Computed values

crystal & system & functional & remark & result & measured \\
\hline
NiAl(110) on Pb-ended PbTiO3(100) (tetragonal perovskite structure) & - & r2SCAN+rVV10 with HSE06 band edges & - & Schottky barrier height for electrons 0.92 eV & - \\
substitutional Ni on the Co site at the CoSi$_{2}$(111)/Si(111) interface, type B orientation & 1.95×10¹⁴ atoms/cm² & DFT-HSE06 & an idealized interface; the same calculation in r2SCAN failed its lab check & Schottky barrier height for electrons, φ$_{Bn}$ 0.57 eV; φ$_{B}$,p 0.59 eV & - \\
P63/mmc Hf3Al3C5(0001) on P63/mmc SrIn2P2(0001) & - & r2SCAN+rVV10 with HSE06 band edges & this method failed a lab check: a barrier's change between two metals on one substrate & Schottky barrier height for electrons 0.89 eV; Schottky barrier height for holes 0.11 eV & - \\
Fm-3m Cu(100) on Fm-3m ScN(100) & - & r2SCAN+rVV10 with HSE06 band edges & this method failed a lab check: a barrier's change between two metals on one substrate & Schottky barrier height for electrons 0.07 eV; Schottky barrier height for holes 0.86 eV & - \\
Y$_{3}$Si$_{5}$/Si(110) Schottky contact, with Sb segregation & - & r2SCAN with HSE06 band edges & this method failed its lab check & Schottky barrier height for electrons 0.31 eV; Schottky barrier height for holes 0.80 eV & - \\
ErPt3 on Si(110) & - & r2SCAN with HSE06 band edges & this method failed its lab check; 4f levels left out & Schottky barrier height for electrons 0.63 eV; Schottky barrier height for holes 0.49 eV & - \\
1L-SnS contacted by Sc(10-10) & - & r2SCAN+rVV10 with HSE06 band edges & the sheet didn't stay whole; this method failed a lab check: a barrier's change between two contacts, against spectra & Schottky barrier height for electrons 0.801 eV; Schottky barrier height for holes 1.337 eV & - \\
Ge with an a-Y$_{0.9}$Al$_{0.1}$O$_{1.5}$ overlayer & - & r2SCAN with hybrid band edges & a learned potential made the glass; this method failed its lab check & CBM of Y$_{0.9}$Al$_{0.1}$O$_{1.5}$ relative to Ge 2.796 eV; VBM of Ge relative to Y$_{0.9}$Al$_{0.1}$O$_{1.5}$ 2.43 eV & - \\
RhSi/GaN(0001) Schottky contact & - & r2SCAN with HSE06 band edges & this method failed its lab check & Schottky barrier height for electrons 0.75 eV; Schottky barrier height for holes 2.40 eV & - \\
TiSi$_{2}$/InAlAs$_{2}$(110) Schottky contact & - & r2SCAN with HSE06 band edges & this method failed a lab check: a barrier's change between two contacts on one III–V crystal; this method failed a lab check: a barrier's change between two nitrides or other such compounds on Si or Ge & Schottky barrier height for electrons 0.54 eV; Schottky barrier height for holes 0.82 eV & - \\
1L-α-In$_{2}$Se$_{3}$ (tetrahedral In down) contacted by Tl(0001) & - & r2SCAN+rVV10 with HSE06 band edges & this method failed a lab check: a barrier's change between two contacts, against spectra & Schottky barrier height for electrons 0.043 eV; Schottky barrier height for holes 1.495 eV & - \\
LaC$_{2}$/Si(001) Schottky contact & - & r2SCAN with HSE06 band edges & this method failed its lab check & Schottky barrier height for electrons 0.34 eV; Schottky barrier height for holes 0.78 eV & - \\
1L-GaSe contacted by Mo(100) & - & r2SCAN+rVV10 with HSE06 band edges & the sheet didn't stay whole; this method failed a lab check: a barrier's change between two contacts, against spectra & Schottky barrier height for electrons 1.758 eV; Schottky barrier height for holes 1.23 eV & - \\
Ni$_{2}$In$_{3}$/Si(001) Schottky contact & - & r2SCAN with HSE06 band edges & this method failed its lab check & Schottky barrier height for electrons 0.59 eV; Schottky barrier height for holes 0.53 eV & - \\
TiSi2 on Si(001), with segregated Ba & - & r2SCAN with HSE06 band edges & this method failed its lab check & Schottky barrier height for electrons 0.31 eV; Schottky barrier height for holes 0.81 eV & - \\
Ho/GaAs(110) Schottky contact & - & r2SCAN with HSE06 band edges & this method failed a lab check: a barrier's change between two contacts on one III–V crystal; this method failed a lab check: a barrier's change between two nitrides or other such compounds on Si or Ge; 4f levels left out & Schottky barrier height for electrons 0.67 eV; Schottky barrier height for holes 0.56 eV & Ho on GaAs: Schottky barrier for electrons 0.74 eV (film, 1e+16 carriers per cm³, MOCVD-grown GaAs, metal deposited in UHV, I-V) \\
La-for-Co substitution at the CoSi$_{2}$/Si$_{0.5}$Ge$_{0.5}$ interface, CoSi$_{2}$(001) ∥ Si$_{0.5}$Ge$_{0.5}$(001) & 1.62×10¹⁴ atoms/cm² & DFT-HSE06 & another sort of site lies lower; a lone dopant may differ; an idealized interface; the same calculation in r2SCAN failed its lab check & Schottky barrier height for electrons, φ$_{Bn}$ 0.47 eV; φ$_{B}$,p 0.46 eV & - \\
cubic NiAl(110)/orthorhombic BaTiO$_{3}$(010) interface & - & r2SCAN+rVV10 with HSE06 band edges & this method failed a lab check: a barrier's change between two metals on one substrate & Schottky barrier height for electrons 0.13 eV; Schottky barrier height for holes 3.39 eV & - \\
Ir(001)/MgF$_{2}$(100) (rutile type) & - & r2SCAN+rVV10 with HSE06 band edges & - & Schottky barrier height for electrons 3.43 eV & - \\
Pt(001)/SrF$_{2}$(110) (fluorite type) & - & r2SCAN+rVV10 with HSE06 band edges & - & Schottky barrier height for electrons 4.88 eV & - \\
δ-Ni$_{2}$Si(100)/rhombohedral NaInS$_{2}$(10-11) interface & - & r2SCAN+rVV10 with HSE06 band edges & this method failed a lab check: a barrier's change between two metals on one substrate & Schottky barrier height for electrons 0.84 eV; Schottky barrier height for holes 1.96 eV & - \\
cubic ZrN(100)/trigonal SrMg$_{2}$Sb$_{2}$(10-11) interface & - & r2SCAN+rVV10 with HSE06 band edges & this method failed a lab check: a barrier's change between two metals on one substrate & Schottky barrier height for electrons 0.12 eV; Schottky barrier height for holes 1.18 eV & - \\
Fm-3m Pd(111) on R-3 ZnGeO3(0001) & - & r2SCAN+rVV10 with HSE06 band edges & this method failed a lab check: a barrier's change between two metals on one substrate & Schottky barrier height for electrons 1.42 eV; Schottky barrier height for holes 3.04 eV & - \\
fcc Pb(100)/monoclinic As$_{2}$Te$_{3}$(201) interface & - & r2SCAN+rVV10 with HSE06 band edges & this method failed a lab check: a barrier's change between two metals on one substrate & Schottky barrier height for electrons 0.02 eV; Schottky barrier height for holes 0.65 eV & - \\